Calculations on the surface reaction CH3CHC(C)O_ads → CH2CHC(C)O_ads + H_ads on single-crystal Mo(321) with harmonic transition-state theory on rev-vdW-DF2 (remark: this method missed its lab check on barriers) yield a base-10 logarithm of the forward reaction rate constant in s⁻¹ at 200 °C of 10.4, a base-10 logarithm of the forward reaction rate constant in s⁻¹ at 300 °C of 10.9, a base-10 logarithm of the forward reaction rate constant in s⁻¹ at 400 °C of 11.2 and a log10 of the reverse rate constant in s⁻¹ at 300 °C, per site at unit coverages of 3.5.
With harmonic transition-state theory on optB88-vdW//rev-vdW-DF2, we obtain for the reaction CH3CH2OH* + Cl* → CH3CH2O* + HCl* on the Ir(111) surface (remark: the same calculation in rev-vdW-DF2 missed its lab check on barriers) a log₁₀(k1/s⁻¹), forward step, per site with θ = 1 for each adsorbed reactant, T = 200 °C of 2.0, a log₁₀(k1/s⁻¹), forward step, per site with θ = 1 for each adsorbed reactant, T = 300 °C of 4.1, a log₁₀(k1/s⁻¹), forward step, per site with θ = 1 for each adsorbed reactant, T = 400 °C of 5.6 and a log10 of the reverse rate constant in s⁻¹ at 300 °C, per site at unit coverages of 12.6.
Calculations on the reaction SiHF2* → SiHF* + F* on Si-terminated C54-TiSi2(111) with harmonic transition-state theory on RPBE//rev-vdW-DF2 yield a base-10 logarithm of the forward reaction rate constant in s⁻¹ at 200 °C of 8.9, a base-10 logarithm of the forward reaction rate constant in s⁻¹ at 300 °C of 9.5, a base-10 logarithm of the forward reaction rate constant in s⁻¹ at 400 °C of 10.0 and a log10 of the reverse rate constant in s⁻¹ at 300 °C, per site at unit coverages of 10.1.
With harmonic transition-state theory on rev-vdW-DF2, we obtain for the reaction Ru(Me-amd)2(CO)2* → Ru(CH3NC(CH3)NCH2)(Me-amd)(CO)2* + H* on Ru(0001) precovered with 5.0 O per nm² (1.59 nm² cell, Me-amd: N,N'-dimethylacetamidinate) (remark: this method missed its lab check on clean surfaces' barriers; may be too fast, as any rise to the separated fragments isn't counted) a base-10 logarithm of the forward reaction rate constant in s⁻¹ at 200 °C of 6.7, a base-10 logarithm of the forward reaction rate constant in s⁻¹ at 300 °C of 7.9, a base-10 logarithm of the forward reaction rate constant in s⁻¹ at 400 °C of 8.7 and a base-10 logarithm of the reaction probability per incident gas molecule at 300 °C, if not blocked by the layer of 0.0.
With harmonic transition-state theory on RPBE//rev-vdW-DF2, we obtain for the reaction NH3* + F* → NH2* + HF* on Al-terminated RuAl(100) (remark: a lower minimum lies just before the saddle) a log₁₀(k1/s⁻¹), forward step, per site with θ = 1 for each adsorbed reactant, T = 200 °C of -5.1, a log₁₀(k1/s⁻¹), forward step, per site with θ = 1 for each adsorbed reactant, T = 300 °C of -2.1 and a log₁₀(k1/s⁻¹), forward step, per site with θ = 1 for each adsorbed reactant, T = 400 °C of 0.1.
Calculations on the reaction Al(CH3CH(CH2)CH3)(CH3CH(CH3)O)* → Al(CH3CH(CH2)CH3)* + CH3CH(CH3)O* on Al-terminated γ-TiAl(110) with harmonic transition-state theory on rev-vdW-DF2 (remark: this method missed its lab check on barriers) yield a base-10 logarithm of the forward reaction rate constant in s⁻¹ at 200 °C of 6.2, a base-10 logarithm of the forward reaction rate constant in s⁻¹ at 300 °C of 7.3, a base-10 logarithm of the forward reaction rate constant in s⁻¹ at 400 °C of 8.0 and a log10 of the reverse rate constant in s⁻¹ at 300 °C, per site at unit coverages of 8.7.
With harmonic transition-state theory on RPBE//rev-vdW-DF2, we obtain for the elementary step NH2* → NH* + H* at the Al/Ir-terminated (110) surface of IrAl a base-10 logarithm of the forward reaction rate constant in s⁻¹ at 200 °C of 3.5, a base-10 logarithm of the forward reaction rate constant in s⁻¹ at 300 °C of 5.2, a base-10 logarithm of the forward reaction rate constant in s⁻¹ at 400 °C of 6.4 and a log10 of the reverse rate constant in s⁻¹ at 300 °C, per site at unit coverages of 2.6.
Calculations on the NiSi(010) surface step SiFI(ad) → SiF(ad) + I(ad) (Ni/Si-terminated, cell edges b < a < c) with harmonic transition-state theory on r2SCAN+rVV10//rev-vdW-DF2 (remark: the same calculation in rev-vdW-DF2 missed its lab check on barriers) yield a base-10 logarithm of the forward reaction rate constant in s⁻¹ at 200 °C of 9.5, a base-10 logarithm of the forward reaction rate constant in s⁻¹ at 300 °C of 10.1, a base-10 logarithm of the forward reaction rate constant in s⁻¹ at 400 °C of 10.5 and a log10 of the reverse rate constant in s⁻¹ at 300 °C, per site at unit coverages of 7.0.
With harmonic transition-state theory on rev-vdW-DF2, we obtain for the reaction CH3CCH* → CH2CCH* + H* on Al/Sc-terminated Al3Sc(111) (remark: this method missed its lab check on barriers) a base-10 logarithm of the forward reaction rate constant in s⁻¹ at 200 °C of 3.3, a base-10 logarithm of the forward reaction rate constant in s⁻¹ at 300 °C of 4.9, a base-10 logarithm of the forward reaction rate constant in s⁻¹ at 400 °C of 6.0, a log10 of the reverse rate constant in s⁻¹ at 300 °C, per site at unit coverages of 6.9 and a log10 of the reaction probability per incident gas molecule at 300 °C of 0.0.
With harmonic transition-state theory on r2SCAN+rVV10//rev-vdW-DF2, we obtain for the reaction CH3CH(CH)OH* → CH3CH(C)OH* + H* on Co(0001) (remark: the same calculation in rev-vdW-DF2 missed its lab check on barriers) a base-10 logarithm of the forward reaction rate constant in s⁻¹ at 200 °C of 9.3, a base-10 logarithm of the forward reaction rate constant in s⁻¹ at 300 °C of 10.0, a base-10 logarithm of the forward reaction rate constant in s⁻¹ at 400 °C of 10.6 and a log10 of the reverse rate constant in s⁻¹ at 300 °C, per site at unit coverages of 7.8.
Calculations on *AlH3I → *AlH3 + *I on theta-CuAl2(001) (Al-terminated) with harmonic transition-state theory on r2SCAN+rVV10//rev-vdW-DF2 (remark: the same calculation in rev-vdW-DF2 missed its lab check on barriers) yield a base-10 logarithm of the forward reaction rate constant in s⁻¹ at 200 °C of 9.7, a base-10 logarithm of the forward reaction rate constant in s⁻¹ at 300 °C of 10.2, a base-10 logarithm of the forward reaction rate constant in s⁻¹ at 400 °C of 10.6 and a log10 of the reverse rate constant in s⁻¹ at 300 °C, per site at unit coverages of 10.8.
With harmonic transition-state theory on rev-vdW-DF2, we obtain for the reaction RhCl(CO)2* + O* → RhCl(CO)* + CO2* on Rh(111) precovered with 6.0 O per nm² (1.01 nm² cell) (remark: this method missed its lab check on clean surfaces' barriers; the layer rearranges into a higher form than its reference, and a lower one may exist; the barrier may be too low, as DFT didn't follow the whole path; may be too fast, as any rise to the separated fragments isn't counted) a log₁₀(k1/s⁻¹), forward step, per site with θ = 1 for each adsorbed reactant, T = 200 °C of -0.5, a log₁₀(k1/s⁻¹), forward step, per site with θ = 1 for each adsorbed reactant, T = 300 °C of 1.9 and a log₁₀(k1/s⁻¹), forward step, per site with θ = 1 for each adsorbed reactant, T = 400 °C of 3.5.